DFT results

We ran r²SCAN on α-TeO<sub>2</sub> and found that its n(Te 5s) per atom summed over filled states is 1.4, its tellurium 5s band centre (filled states only, valence band top at zero) is -8.04 eV, its n(Te 5p) per atom summed over filled states is 1.8, its tellurium 5p band centre (filled states only, valence band top at zero) is -4.43 eV, its n(O 2p) per atom summed over filled states is 5.0 and its oxygen 2p band centre (filled states only, valence band top at zero) is -2.82 eV. We ran r²SCAN on Nb2Ni9Cu in P4/mmm and found that its n(Nb 4d) per atom summed over filled states is 4.4, its occupied Nb 4d band centre relative to E<sub>F</sub> is -3.59 eV, its n(Ni 3d) per atom summed over filled states is 8.8, its occupied Ni 3d band centre relative to E<sub>F</sub> is -2.14 eV, its n(Cu 3d) per atom summed over filled states is 9.8 and its occupied Cu 3d band centre relative to E<sub>F</sub> is -2.62 eV. We ran r²SCAN on monoclinic Ti<sub>5</sub>TaC<sub>3</sub> in C2/m, monoclinic and found that its n(Ti 3d) per atom summed over filled states is 2.8, its occupied Ti 3d band centre relative to E<sub>F</sub> is -1.90 eV, its n(Ta 5d) per atom summed over filled states is 3.9, its occupied Ta 5d band centre relative to E<sub>F</sub> is -2.49 eV, its n(C 2p) per atom summed over filled states is 3.4 and its occupied C 2p band centre relative to E<sub>F</sub> is -3.56 eV. When Cs3MnBr7 in P4/mbm is calculated with r2SCAN+U+rVV10, the n(Cs 5p) per atom summed over filled states is 6.0, the cesium 5p band centre (filled states only, valence band top at zero) is -6.70 eV, the n(Mn 3d) per atom summed over filled states is 5.2, the manganese 3d band centre (filled states only, valence band top at zero) is -4.11 eV, the n(Br 4p) per atom summed over filled states is 5.5 and the bromine 4p band centre (filled states only, valence band top at zero) is -1.41 eV. We ran r2SCAN+rVV10 on orthorhombic Cs<sub>2</sub>IrOCl<sub>5</sub> in Cmcm, orthorhombic and found that its n(Cl 3p) per atom summed over filled states is 5.5 and its chlorine 3p band centre (filled states only, valence band top at zero) is -2.04 eV. We ran r²SCAN on rhombohedral Mg<sub>3</sub>TeO<sub>6</sub> in R-3, rhombohedral and found that its n(Te 5s) per atom summed over filled states is 0.6, its tellurium 5s band centre (filled states only, valence band top at zero) is -8.86 eV, its n(Te 5p) per atom summed over filled states is 1.2, its tellurium 5p band centre (filled states only, valence band top at zero) is -5.00 eV, its n(O 2p) per atom summed over filled states is 5.3 and its oxygen 2p band centre (filled states only, valence band top at zero) is -2.03 eV. We ran r2SCAN+U on Ni3Sb4O6F6 in I-43m and found that its n(O 2p) per atom summed over filled states is 5.1, its oxygen 2p band centre (filled states only, valence band top at zero) is -2.89 eV, its n(F 2p) per atom summed over filled states is 5.7 and its fluorine 2p band centre (filled states only, valence band top at zero) is -2.80 eV. When tetragonal Ca<sub>8</sub>Bi<sub>5</sub>At in I-4, tetragonal is calculated with r2SCAN+rVV10, the n(Bi 6s) per atom summed over filled states is 1.8, the bismuth 6s band centre (filled states only, valence band top at zero) is -10.20 eV, the n(Bi 6p) per atom summed over filled states is 4.9, the bismuth 6p band centre (filled states only, valence band top at zero) is -1.62 eV, the n(At 6p) per atom summed over filled states is 5.6 and the astatine 6p band centre (filled states only, valence band top at zero) is -4.68 eV. We ran r²SCAN on tetragonal MgRuSbO<sub>6</sub> in P4<sub>2</sub>nm, tetragonal and found that its n(O 2p) per atom summed over filled states is 5.0 and its oxygen 2p band centre (filled states only, valence band top at zero) is -3.11 eV. We ran r2SCAN+U on monoclinic Bi<sub>2</sub>ZnCrO<sub>6</sub> in Cm, monoclinic and found that its n(Cr 3d) per atom summed over filled states is 4.0, its chromium 3d band centre (filled states only, valence band top at zero) is -3.23 eV, its n(O 2p) per atom summed over filled states is 5.0 and its oxygen 2p band centre (filled states only, valence band top at zero) is -3.32 eV. When tetragonal Sc<sub>2</sub>Ga<sub>2</sub>Sn in P4/mbm, tetragonal is calculated with r²SCAN, the n(Sn 5s) per atom summed over filled states is 1.2, the occupied Sn 5s band centre relative to E<sub>F</sub> is -8.19 eV, the n(Sn 5p) per atom summed over filled states is 2.8 and the occupied Sn 5p band centre relative to E<sub>F</sub> is -3.63 eV. When orthorhombic CaRu<sub>2</sub>GaC in Cmcm, orthorhombic is calculated with r²SCAN, the n(C 2p) per atom summed over filled states is 3.1 and the occupied C 2p band centre relative to E<sub>F</sub> is -4.20 eV.